Computed values

When the reaction O-H* + MoO2Cl2 → O-MoOCl2(OH)* on TiN(111), with a full layer of O in the places of the next N, and H on one O in three (0.93 nm² cell) is calculated with rev-vdW-DF2//r²SCAN+rVV10 (remark: r2SCAN+rVV10 missed its lab check on barriers; crowded by its periodic images; the adsorbed molecule is an ion), the energy barrier with respect to the adsorbed state is 0.05 eV.
When an In atom (bonded to 6 O at 2.08 to 2.37 Å) in amorphous oxide with a metal composition of In:Ga:Zn = 2:1:1 (defect-free quenched configuration #5) is calculated with r²SCAN with semicore states (remark: such values missed their lab check, which had only other elements; a learned potential made the glass), the ¹¹⁵In NMR quadrupolar coupling parameter C_Q is 202 MHz.
When the reaction Si-O + HCl → Si-Cl + H-O of one molecule with one Si-O bond in Si27C18O45H54 supercell representing low-k OSG (SiCOH) with 2 terminal methyls per 3 Si (one representative site, d(Si–O) = 1.62 Å, ∠Si–O–Si = 145°, attacked Si bound to 4 O, leaving O to 2 Si) is calculated with PBE0-D3(BJ) on r²SCAN+rVV10 geometries (remark: not checked against measurements; the glass is a bond-switching model), the relative energy ΔE of the reactant complex (free gas + empty glass = 0) is -0.37 eV.
We ran optB88-vdW//r²SCAN+rVV10 on the reaction [C2H3O2]* + Mo(PhEt)2 → [C2H3O2]Mo(PhEt)* + PhEt (Mo(PhEt)2 = bis(ethylbenzene)molybdenum) at a full inhibitor layer of acetic acid (bound by AcOH + NH2* → C2H3O2* + NH3; 4.3 per nm²) on amorphous Si3N4 with 4.3 NH2 and 4.3 NH per nm² (1.16 nm² cell) (remark: not checked against measurements; from a constrained structure, not a true saddle; its edge-sharing tetrahedra may be unusually reactive; one patch of a glass that a learned potential made; the slab has a lower form; the top may be a constrained point on the way into the layer) and found that its apparent activation energy relative to the separated reactants is 1.11 eV.
When As on Ge's site in alpha-GeTe (R3m) is calculated with HSE06 hybrid DFT (remark: this charge state isn't settled), the dNN(As–Te) at q = +1 is 2.69 Å, the As off-site displacement, q = +1 is 0.12 Å, the dNN(As–Te) at q = -1 is 2.78 Å and the As off-site displacement, q = -1 is 0.13 Å.
When a neutral F atom interacting with a neutral W atom in vacuum (lowest potential curve found, separated-atom asymptote set to zero) is calculated with scalar-relativistic PBE0 (remark: not checked against measurements), the potential energy of interaction with the atoms 0.5 Å apart is 966.7 eV, the potential energy of interaction with the atoms 0.6 Å apart is 523.2 eV and the potential energy of interaction with the atoms 0.7 Å apart is 288.9 eV.
When V_TaV_Si in Ta2Si (I4/mcm) is calculated with r²SCAN + transition-state theory with r²SCAN vibrations (remark: this method missed its lab check on diffusion in compounds), the log10 Dd ∥ c (defect diffusivity in cm²/s, T = 300 °C) is -9.7.
We ran HSE06 hybrid DFT on F-doped amorphous In-Zn-O (one F_O, In:Zn = 5:1) (at an O site originally bonded to Zn at 2.04 Å, In at 2.27 Å, In at 2.32 Å, In at 2.43 Å, In at 2.53 Å) (remark: a learned potential made the glass; not checked against measurements; one site in one model) and found that its reaction energy for filling the oxygen vacancy with ½F2 (charge state +2 → +1, Fermi level at the CBM, negative if favorable) is -4.12 eV.
When an O vacancy with added SH near the interface of amorphous Al2O3 on amorphous InGaZnO4 (0.6 Å into the amorphous Al2O3 from interface 1) is calculated with r2SCAN meta-GGA (remark: one site in one model; shallow levels aren't counted; the passivant doesn't stay bonded at the defect; includes a wider rearrangement of the stack), the equilibrium trap charge state with EF at Ev of a-InGaZnO4 is 4 e and the charge state of lowest formation energy at the conduction band minimum of amorphous InGaZnO4 is 1 e.
When Hf replacing Ga in GaAs is calculated with DD-RSH-CAM (remark: this method missed its lab check on levels), the zero-phonon transition energy for hole capture by the q = 0 defect is 1.33 eV, the E_rel (h⁺ capture at q = 0) is 0.12 eV, the average phonon energy for hole capture in charge state 0 is 23 meV, the lower-bound estimate of the Huang–Rhys parameter S for hole trapping in charge state 0 is 5.4, the classical energy barrier for hole capture by multiphonon emission at charge 0 is 2.93 eV and the Eem (radiative h⁺ capture, initial charge 0) is 1.21 eV.
When an N atom (bonded to 2 C and Si; one of 3 alike) of intact adsorbed SiH(NMe2)3 on Ru(0001) surface with a 1/4 ML p(2×2) oxygen adlayer in hcp hollow sites (surface coverage 0.99 nm⁻²) is calculated with r²SCAN on r²SCAN+rVV10 geometries (remark: at best metastable, as a reacted form is lower), the Bader charge on N in the ground state is -1.57 e, the Bader charge on N in the core-hole state, including the charge of the hole is -1.34 e and the extra electrons in the adsorbate's Bader volumes with the core hole relative to the ground state (overestimate of charge transfer) is 0.50.
When H bound to the C vacancy in Ta2AlC (P63/mmc) is calculated with r²SCAN+rVV10 on rescaled r²SCAN geometries (remark: not checked against measurements), the common logarithm of the vacancy content per matrix atom that puts half of the H in H–vacancy complexes at 100 °C is -13.3, the common logarithm of the vacancy content per matrix atom that puts half of the H in H–vacancy complexes at 400 °C is -7.5 and the common logarithm of the vacancy content per matrix atom that puts half of the H in H–vacancy complexes at 800 °C is -4.8.
We ran r2SCAN meta-GGA on S at the fcc Ir Σ5 (310)[001] symmetric tilt GB (solute at its minimum-energy site, area per solute 0.94 nm²) and found that its d_min(S-Ir) at the S solute is 2.26 Å, its Bader charge of the sulfur solute is -0.29 e and its V_Voronoi of the S solute is 12.9 Å^3.
When the band of the Si-Ge stretch of GeH3 bonded to Si (mixed with the motion of the slab's own bonds; one mode per cell) at the reacting site after the step GeH4(g) → GeH3* + H* (at two neighbouring top atoms (bare Si and bare Si)) on otherwise hydrogen-covered silicon (111) face (simulation cell of 1.2 nm²) is calculated with rev-vdW-DF2 (remark: the product may have lower forms; less sure, as it couples to atoms that were held), the harmonic normal-mode frequency is 391 cm^-1.
When interstitial O at the asymmetric 61.9° grain boundary (1 -5 5)/(-7 -1 1) (Σ17) in fluorite CoSi2 (site ranked 55 of 77 from the most stable by a learned potential, 0.99 solute atoms per nm²) is calculated with LAK + Landauer transport (remark: the same calculation in r2SCAN missed its lab check on pure metals' clean boundaries; may depend on the cell's size; without spin, though a magnetic state lies lower; may not be converged), the ΔγGB (specific resistance change from the clean GB) is 0.48 fΩ m², the RA product is 3.57 fΩ m², the average electron reflection coefficient, incident from the (1 -5 5) grain is 74.0 %, the average electron reflection coefficient, incident from the (-7 -1 1) grain is 73.6 % and the Landauer conductance per unit cross-sectional area is 0.2067 ×10¹⁵ S/m².
We ran transition-state theory on r²SCAN+rVV10 on one Kr atom in amorphous AlN (at one cell's bottleneck, in a ring of 6 Al and 6 N atoms, centred 1.61 Å from the nearest atom of the undisturbed glass, closest contact Kr to Al 2.47 Å) (remark: not checked against measurements; a learned potential made the glass; bonds of the glass change; a lower path may be missing; uncertain by an order of magnitude or more; a real film may be far more permeable) and found that its log10 of that cell's dilute-gas permeability in mol/(m s Pa) at 25 °C is -170.4, its log10 of that cell's dilute-gas permeability in mol/(m s Pa) at 200 °C is -112.8 and its log10 of that cell's dilute-gas permeability in mol/(m s Pa) at 400 °C is -83.6.
We ran r²SCAN on HSE06 geometries on a vacancy of O next to interstitial H in α-quartz GeO2 (P3121) (charge 0, spin 1/2, about C1 symmetry, nucleus: O with 2 Ge at 1.73 to 1.79 Å, 1.79 Å from the atom with the most spin) (remark: this charge is never the stable one) and found that its nuclear quadrupole coupling constant of ¹⁷O is -7.05 MHz and its spin density integrated over the atom's Voronoi cell is 0.086 electrons.
When gaseous MeCp (name: methylcyclopentadienyl radical) is calculated with r²SCAN-D4//ωB97X-D3(BJ) (remark: a ground state's spin is unsure), the adiabatic ionisation energy is 7.84 eV.
We ran r²SCAN+rVV10//rev-vdW-DF2 on the surface reaction CHCHCHCHCHC(a) → CHCHCHCHC(a) + CH(a) over Al-terminated TiAl(110) (γ phase) (remark: the same calculation in rev-vdW-DF2 missed its lab check; the slab's lower magnetic state isn't used) and found that its ETS − EIS, with the adsorbed reactant as initial state is 0.64 eV.
We ran r²SCAN+rVV10//rev-vdW-DF2 on Co(CH2CHCH2)(CO)3* decomposition to Co(CH2CHCH)(CO)3* + H* over Co/Si-terminated CoSi(100) with 14.1 atoms/nm² of predeposited silicon (A = 1.56 nm²) (remark: the same calculation in rev-vdW-DF2 missed its lab check on clean surfaces' barriers; the surface itself rearranges; the slab's lower magnetic state isn't used) and found that its transition-state energy referenced to the vapor-phase reactant is 0.38 eV.
When regular network Ga-O bond near the interface of a-In3GaZn2O8 with an a-Al2O3 overlayer (0.4 Å into the amorphous Al2O3 from interface 1, total charge 0, reaction: Ga-O + NH3 → Ga-NH2 + H-O) is calculated with HSE06 hybrid DFT (remark: one path at one site in one model; a doubtful saddle; no saddle lies above both ends; the products have a lower arrangement; not checked against measurements), the energy of the transition state relative to the final state is 0.00 eV.
When the reaction CH3* + H* → CH4(g) (recombinative desorption) at two neighbouring top atoms (Ga-CH3 and Ga-H) on otherwise H-terminated GaN(0001) with one Sc atom substituted at the nearest equivalent top-layer site not bonded to the reaction site (fractional H surface coverage 0.75, slab supercell with 1.05 nm² surface area per side) is calculated with transition-state theory on RPBE//r²SCAN+rVV10 (remark: r2SCAN+rVV10 missed its lab check on barriers; the surface rearranged as it relaxed), the log10 k (k in s⁻¹) at 700 °C is -4.1, the log10 k (k in s⁻¹) at 900 °C is -1.2 and the log10 k (k in s⁻¹) at 1100 °C is 0.9.
When the reaction AsH3(g) → AsH2* + H* (dissociative adsorption) at the two atoms of one dimer (bare Ge and bare Ge) on clean Ge/Si(001)-(2×1) surface with three Ge layers on top (surface supercell of 2.36 nm²) is calculated with transition-state theory on HSE06-D3(BJ)//r²SCAN+rVV10 (remark: r2SCAN+rVV10 missed its lab check on barriers), the common logarithm of the barrier-crossing frequency per free site, in s⁻¹, from the gas at 1 Torr and 400 °C is 2.9, the common logarithm of the barrier-crossing frequency per free site, in s⁻¹, from the gas at 1 Torr and 600 °C is 2.9, the common logarithm of the barrier-crossing frequency per free site, in s⁻¹, from the gas at 1 Torr and 800 °C is 2.9, the common logarithm of the barrier-crossing frequency per free site, in s⁻¹, from the gas at 1 Torr and 1000 °C is 2.9, the log10(k/s⁻¹) from the adsorbed state at 400 °C is 6.2 and the log10(k/s⁻¹) from the adsorbed state at 600 °C is 7.6.
When a Si dangling bond with two Ge back bonds and one O back bond near the interface between a HfO2/SiO2 stack and Si0.75Ge0.25(001) strained to the Si lattice constant (0.4 Å into the Si0.75Ge0.25 from interface 4, the lower (001) face of Si0.75Ge0.25 against SiO2, total charge 0, reaction: Si-H + HF → Si-F + H2) is calculated with r²SCAN+rVV10 (remark: one path at one site in one model; not checked against measurements), the EIS − [E(neutral passivated site) + E(HF, gas)] is -1.00 eV, the transition-state energy relative to the isolated neutral passivated site and gas-phase HF is 0.95 eV and the ΔE(∞), reactants and products each at infinite separation is -1.41 eV.
We ran r²SCAN-D4//ωB97X-D3(BJ) on the gas-phase dissociative ionization e⁻ + IrBr(CO)3 → Ir(CO)3⁺ + Br + 2 e⁻ (remark: not checked against measurements) and found that its thermodynamic energy threshold E_thr at 0 K is 11.41 eV.
We ran rev-vdW-DF2 on the reaction cyclo[CH2CH2CH2CH2CH2CH]* → cyclo[CH2CH2CH2CH2CHCH]* + H* on W(110) (remark: this method missed its lab check) and found that its ETS − EIS, with the adsorbed reactant as initial state is 0.21 eV.
When the gas-phase reaction Ru(PhEt)(C4H6) → Ru(PhEt) + butadiene (C4H6: butadiene, PhEt: ethylbenzene) is calculated with PBE0-D3(BJ) (remark: not checked against measurements), the bond strength as the dissociation enthalpy at T = 298 K is 347.7 kJ/mol and the ΔS of reaction at T = 298 K and p = 1 bar is 216 J/(mol K).
When InGaZnO4 (R3m) with Ge on 11.1% of the Zn sites (1.4×10²¹ cm⁻³) (crystal with Ga and Zn in separate layers, periodic array of neutral dopants, at the undoped r2SCAN lattice, no spin-orbit coupling) is calculated with LAK on r²SCAN geometries (remark: not checked against measurements), the EF − EC is 1.838 eV.
When the gas-phase dissociation SiH3SiH → Si(SiH3) + H is calculated with ωB97M-V//ωB97X-D3(BJ) (remark: not checked against measurements), the bond dissociation energy D_0 is 3.24 eV.
When the gas-phase reaction Co(MeCp)(cod) → Co(MeCp) + cod (cod: 1,5-cyclooctadiene) is calculated with a collision-limit estimate on ωB97M-V//PBE0-D3(BJ) (remark: not checked against measurements; unsure, as CCSD(T) disagrees), the upper-bound log10 k(p→∞) at 200 °C, with k in s⁻¹ is -4.9, the upper-bound log10 k(p→∞) at 300 °C, with k in s⁻¹ is -0.3 and the upper-bound log10 k(p→∞) at 400 °C, with k in s⁻¹ is 2.9.
We ran r²SCAN on HSE06 geometries on O in an interstitial position next to O in an interstitial position in 4H-SiC (4H polytype, charge -1, spin 1/2, about C1 symmetry, nucleus: O with 3 Si at 1.75 to 1.91 Å, part of the defect, 2.1 Å from the atom with the most spin) (remark: this charge is never the stable one) and found that its nuclear quadrupole coupling constant of ¹⁷O is -5.14 MHz and its spin density integrated over the atom's Voronoi cell is 0.264 electrons.
When a Ga atom (neighbours O at 1.86, 1.87, 1.89 and 1.91 Å; nearest metal Ga at 2.85 Å; 2.8 Å from the defect) at interstitial H (charge +1; as a hydroxyl; nearest metals Ga at 2.4 Å, Zn at 2.5 Å, Ga at 2.5 Å, Ga at 2.8 Å and In at 2.9 Å) in amorphous oxide with a metal composition of In:Ga:Zn = 2:2:1 is calculated with r2SCAN meta-GGA (remark: not checked against measurements; a learned potential made the glass; includes a lasting rearrangement of the glass; without the cell's charged background, about 0.2 eV higher per unit of positive charge; with the core hole its sign may differ), the initial-state Ga 1s core-level binding energy shift relative to the Ga average in the defect-free film is -0.10 eV and the Ga 1s BE shift (initial state only, same atom, defective minus pristine) is -0.41 eV.